Calculations on Mo substituting for Si at the coincidence interface of tetragonal MoSi2(110) with β-Si3N4(0001) (most stable site, one antisite atom per 0.53 nm², matched at 3:1 surface cells, rotated by 29.9°, Si3N4 strained by 3.1% and 2.8%) with r2SCAN (remark: an idealized interface, with no sites tried inside the Si3N4) yield a shortest Mo-N bond length at the antisite atom of 1.87 angstrom, a minimum Mo-Mo interatomic distance measured from the antisite atom of 2.54 angstrom, a QTAIM charge of the Mo antisite atom of 0.82 e, a Hirshfeld magnetic moment of the Mo antisite of 0.00 μ_B and a volume of the Voronoi polyhedron around the Mo antisite atom of 14.6 Å³.